Calculated properties

formula & system & method & remark & result \\
\hline
wurtzite (B4) ZnO with a bare (10-10) surface & surface Zn atom (bonded to 3 O, and to N of the adsorbate; 0.1 Å above the adsorbate-free surface's top heavy atom; one of 2 alike) beside the adsorbed product of the step Hf(NEtMe)4 → Hf(NEtMe)3* + NEtMe*, at a coverage of 0.75/nm² & PBEsol ΔSCF on r2SCAN+rVV10 geometries & its lab check passed, but had no case like this; the product may have lower forms & ΔEB(Zn 2p3/2) relative to the substrate line -0.04 eV \\
a-InGaZnO₄ (6.9 OH/nm²) & surface Zn atom (bonded to 3 O, and to N of the adsorbate; 1.2 Å below the adsorbate-free surface's top heavy atom) beside intact adsorbed pyridine, at a coverage of 0.86/nm² & r2SCAN ΔSCF on r2SCAN+rVV10 geometries & its lab check passed, but had no case like this; one small patch, and a learned potential made the glass; the surface is metastable, as it has a lower form; a bond of the surface opens & ΔEB(Zn 2p3/2) relative to the substrate line 0.01 eV; Zn 2p3/2 CLS in the initial-state approximation, relative to the substrate peak -0.14 eV; Zn 2p3/2 final-state shift vs. the substrate line 0.15 eV \\